Simulation summary

We ran RPBE on the (001) surface plane of tetragonal V16Si16As15Te (P4mm, #99) (slab: large) and found that its ΔE_H (RPBE) is -0.12 eV, its E_ads of OH (RPBE) is 0.24 eV and its DFT-RPBE adsorption energy of atomic hydrogen minus that of OH is -0.36 eV.